Crystal & Symmetry & System & measured & Functional & Remark & Result \\
\hline
ordered In0.25Al0.75Sb & P3m1, No. 156 & - & - & DSH & - & calculated VBM–CBM gap 1.22 eV \\
CrIr3 & R-3m, No. 166 & - & - & vdW-DF-cx & - & mean density of states in a window of roughly ±0.4 eV centred on EF 0.767 states/eV per atom; spin polarization around the Fermi energy 37.53 %; largest on-site spin moment 1.723 Bohr magnetons \\
Y2PdAg & P4/mmm, No. 123 & -2% equibiaxial strain in (110) & - & r²SCAN+SOC & - & atomic volume 22.2 Å³ per atom \\
LaTeCl & P4/nmm, No. 129 & - & - & DFT (r2SCAN) & - & atomic volume 28.8 Å³ per atom \\
SrLiO2 & P4/mmm, No. 123 & - & - & DFT (PBEsol) & - & atomic volume 13.0 Å³ per atom \\
BaMgAl2Si & Imm2, No. 44 & - & - & DFT (PBEsol) & - & atomic volume 23.0 Å³ per atom \\
LiIn4F5 & I4/m & - & - & DFT (PBEsol) & - & lowest Γ-point phonon frequency excluding acoustic modes (imaginary reported as negative) 25.26 cm-1 \\
ordered Si0.5Sn0.5 & P3m1, No. 156 & +2.4% (10-10) biaxial strain, out-of-plane dimension fixed & - & DFT (PBEsol) & - & mean density of states in a window of roughly ±0.2 eV centred on EF 0.192 states/eV per atom; isotropically averaged Drude plasma energy 2.194 eV; ρ × λ (directional average) 57.67 10⁻¹⁶ Ω m²; energy relative to the unstrained structure 12.14 meV/atom; mean in-plane normal stress in the tension-positive convention 2.922 GPa \\
ZnIn2HfO6 & R3 & - & - & DFT (PBEsol) & - & static εr 17.5 \\
Mg6AuAg & I4/mmm, No. 139 & - & - & DFT (PBEsol) & - & formation enthalpy -0.22 eV atom⁻¹ \\
BaSrAg4S4 & C2/m & - & - & DFT (PBEsol) & - & atomic volume 22.1 Å³ per atom \\
PdPt2Pb2 & R-3m, No. 166 & - & - & MS1 & - & atomic volume 20.6 Å³ per atom \\
Pb5Sn2S5Se2 & R3m, No. 160 & - & - & GW (G0W0 from r²SCAN) & - & calculated VBM–CBM gap 0.26 eV \\
WTiZr2S8 & C2/m, No. 12 & - & - & PBEsol+DMFT & - & max. long-lived d moment (PM state) 0.082 Bohr magnetons; max. instantaneous d moment 1.472 Bohr magnetons; quasiparticle mass renormalisation 1.026 \\
ZnIn2Te2Se2 & C2, No. 5 & - & - & hybrid DFT (HSE06) & - & calculated VBM–CBM gap 1.49 eV \\
Ru6ZnSi & P4/mmm, No. 123 & - & - & HISS & - & atomic volume 13.0 Å³ per atom \\
Sc4AgAl3 & I4/mmm, No. 139 & - & - & hybrid DFT (HSE06) & - & lowest Γ-point phonon frequency excluding acoustic modes (imaginary reported as negative) 62.80 cm-1 \\
ZrPtPd2 & P4/mmm & - & - & MACE-MPA-0 (machine-learned potential) & - & atomic volume 16.5 Å³ per atom \\
orthorhombic InS & Pnnm, No. 58 & - & band gap = 2.07 eV (orthorhombic, 4.2 K) & DFT (r2SCAN) & doubtful: it relaxed to a cell whose proportions differ from the given one's by over 8% & calculated VBM–CBM gap 1.81 eV \\
TlSbF4 & C2, No. 5 & +2% equibiaxial strain in (001) & - & DFT (r2SCAN) & - & lowest Γ-point phonon frequency excluding acoustic modes (imaginary reported as negative) 42.49 cm-1 \\
Hf2ZrSSe5 & P3m1 & on the lattice of Hf2TiSSe5 & - & HISS & - & calculated smallest valence-to-conduction band gap at the same k-point 2.157 eV \\
HfPdAgAl & F-43m, No. 216 & under an applied pressure of 5 GPa & - & DFT (PBEsol) & - & atomic volume 16.1 Å³ per atom \\
CdZn3Se2Te2 & R3m, No. 160 & - & - & Stillinger-Weber (force field) & - & Hill shear modulus 28.16 GPa; aggregate Young's modulus Y (VRH) 73.91 GPa; elastic tensor component C11 106.5 GPa; elastic tensor component C12 49.00 GPa; elastic tensor component C13 42.81 GPa; elastic tensor component C33 108.8 GPa \\
NaS & R3m, No. 160 & keeping the NaSe lattice & - & GW (G0W0 from HSE06) & - & calculated smallest valence-to-conduction band gap at the same k-point 3.521 eV \\